According to DFT (PBE), GdTh2As2Te (P63/mmc) has a volume of 28.2 Å³/atom.

At the DFT (PBE) level, NaVO₂F₂ (P2₁) shows a calculated band gap of 2.37 eV.

According to r2SCAN+U, Mn2TiIrO6 (R3) has a site magnetic moment (max.) of 4.01 μB, a magnetization of 0.96 T, an absolute value of the spin polarization at EF of 100 % and an energy gain of the FM state over the most stable alternative spin configuration of 30.5 meV per magnetic atom.

According to DFT (r2SCAN), KCuCrS3 (Cmcm) has an enthalpy of formation of -0.90 eV atom⁻¹.